{"formula": "Mo(CH2CHCHCH2)(CH2CHCCH2)* → Mo(CH2CHCHCH2)* + CH2CHCCH2* on Mo(110) precovered with 8.0 O atoms/nm²", "case": "slab area 1.12 × 10⁻¹⁴ cm² per cell", "xc": "rev-vdW-DF2", "remark": "the layer rearranges into a higher form than its reference, and a lower one may exist; DFT didn't follow the whole path", "Mo–C distance in the transition state, breaking bond [Å]": 3.16, "magnitude of the TS imaginary frequency with the slab atoms held fixed [cm^-1]": 19, "Q_ads^TS (Bader, net) [e]": -0.56, "ZPE(TS) − ZPE(reactant state) [eV]": 0.03}